DFT results

crystal	space group	theory	median optical excitation energy [eV]
cubic Li6PO5I	#216	r²SCAN	9.838